First-principles data

compound & space group & system & method & remark & result \\
\hline
monoclinic HfO2 & P21/c & Ba on Hf's site next to Nb on Hf's site, charge 0, spin 1/2, about C1 symmetry, nucleus: O with 2 Hf at 2.00 to 2.06 Å, 1 O at 2.04 Å and 1 Ba at 2.45 Å, 2.04 Å from the atom with the most spin & r2SCAN on HSE06 geometries & this charge is never the stable one; in a test radical the isotropic part was over 25% off the all-electron value & ¹⁷O A$_{iso}$ -84.4 MHz; anisotropic part b of the ¹⁷O hyperfine interaction (A∥ = a$_{iso}$ + 2b) -70.4 MHz \\
RuF5(a) → RuF4(a) + F(a) on the Ru(0001) surface with a preadsorbed hydrogen density of 11.8 atoms/nm² & - & simulation cell of 1.02 nm² in the surface plane & rev-vdW-DF2 & - & Ru-F bond length in the transition state (breaking bond) 2.57 Å; magnitude of the imaginary vibrational wavenumber at the saddle point, slab kept rigid 86 cm^-1; q$_{Bader}$(ads) at the TS -1.46 e; ΔE$_{ZPE}$‡ for the forward reaction -0.04 eV \\
adsorbed N atom on Al$_{3}$Sc(111) with mixed Al–Sc termination & - & the most weakly bound atom of an adsorbed layer of 4.6 N atoms/nm² (4 per cell), with the others left on the surface, most stable site & rev-vdW-DF2 & - & closest nitrogen–scandium contact distance 2.38 Å \\
Si0.5Ge0.5(100)-(2×1), with one H on each dimer atom & - & reaction Si-H* + MgCp2 → Si-Mg(C5H5)* + CpH (ligand exchange on a hydrogen-ended surface), 1.22 nm² cell & transition-state theory on rev-vdW-DF2//r2SCAN+rVV10 & not checked against measurements; one random arrangement of the alloy & log₁₀ of the first-order rate constant for reaction from the adsorbed state, in s⁻¹, at 100 °C -1.9; log₁₀ of the first-order rate constant for reaction from the adsorbed state, in s⁻¹, at 200 °C 1.2; log₁₀ of the first-order rate constant for reaction from the adsorbed state, in s⁻¹, at 300 °C 3.3; log₁₀ of the first-order rate constant for reaction from the adsorbed state, in s⁻¹, at 400 °C 4.7 \\
bare CoO(100) surface & - & reaction Co* + MoF6(g) → [1 Mo in Co's place, with 4 F adsorbed]* + CoF2(g) at a top Co atom (originally bonded to 5 O), 1.42 nm² cell & HSE06-D3(BJ)//r2SCAN+rVV10 & not checked against measurements; the new atom lies far from the old one's site & conversion reaction energy -1.15 eV \\
protolytic cleavage of a ligand from VCl$_{4}$ by CH$_{3}$CH(CH$_{3}$)OH yielding V(CH$_{3}$CH(CH$_{3}$)O)Cl$_{3}$ and HCl in the gas phase & - & - & PW6B95-D3(BJ)//ωB97X-D3(BJ) & the same calculation in ωB97M-V missed its lab check on transition metals' reaction enthalpies & Δ$_{r}$H(298 K) -25.2 kJ/mol \\
glassy Ga$_{2}$O$_{3}$ & - & O atom (bonded to 3 Ga; 2.71 Å from the defect) at an O vacancy (charge 0; the missing O was bonded to 3 Ga; nearest metals Ga at 1.4 Å, Ga at 1.6 Å, Ga at 2.3 Å, Ga at 3.1 Å and Ga at 3.6 Å) & r2SCAN & not checked against measurements; a learned potential made the glass; with the core hole its sign may differ & initial-state O 1s core-level binding energy shift relative to the O average in the defect-free film 0.60 eV; initial-state O 1s core-level binding energy shift relative to the same atom in the defect-free structure 0.34 eV \\
amorphous In-Ga oxide (In:Ga = 2:1) & - & O atom (bonded to 4 In at 2.17 to 2.26 Å), defect-free, quenched sample 7 & r2SCAN with semicore states & such values missed their lab check; a learned potential made the glass & ¹⁷O quadrupole coupling C_Q (eQV_zz/h) -2.93 MHz \\
amorphous InGaZnO_x (In/Ga/Zn molar ratio 5/1/6) & - & O atom (of a hydroxyl; neighbours In at 2.23 Å (which has 6 O), In at 2.30 Å (6 O), In at 2.48 Å (6 O); H at 0.974 Å; 0.97 Å from the defect) at interstitial H (charge +1; as a hydroxyl; nearest metals In at 2.6 Å, Zn at 2.7 Å, In at 2.8 Å, In at 2.8 Å and Ga at 2.9 Å), 1 eV broadening, energy scale calibrated to ZnO's measured peak & r2SCAN with a full core hole & not checked against measurements; a learned potential made the glass & oxygen K-edge photoabsorption cross section at peak 1 of 3 1.28 Mb; O K-edge XANES peak height (absolute cross section, 2nd of 3 peaks) 1.10 Mb; O K-edge absorption cross section at the 3rd of 3 peaks 0.39 Mb \\
the reaction Ni(CH2CHCH2)(Cp)* → Ni(CH2CHCH2)* + (Cp)* on Ni/Si-terminated NiSi(111) precovered with 2.6 H per nm² & - & 1.16 nm² cell & r2SCAN+rVV10//rev-vdW-DF2 & the same calculation in rev-vdW-DF2 missed its lab check on clean surfaces' barriers; the barrier may be too high, as the path starts above the reactants' lowest state; the layer rearranges into a higher form than its reference, and a lower one may exist; the clean surface was searched harder than the layer; DFT didn't follow the whole path; the clean surface's value is doubtful & transition-state destabilisation relative to the clean surface, both energies referenced to the gas (positive = less stable) 1.00 eV \\
rutile TiO$_{2}$ codoped with 3 Ta_Ti and 1 Li_Ti per 16 f.u. & - & lowest arrangement found, stress-free, space group Cm, the ideal rutile cell's axes a ≤ b & r2SCAN+rVV10 & not checked against measurements; the rutile cell can't hold a distortion that may lower it; functionals disagree on how polar it is; the cell is polar, so this may be a frozen ferroelectric's response; undoped rutile TiO2 comes out much too soft; includes local shifts around the defects & P$_{ionic}$ from formal oxidation states 3.6 μC/cm² \\
hexagonal BN & P6$_{3}$mc, no. 186 & wurtzite structure, in tension along [0001], other stresses relaxed & PBEsol & the same calculation in r2SCAN missed its lab check & tensile σ$_{ideal}$ (first true-stress peak) 60.5 GPa \\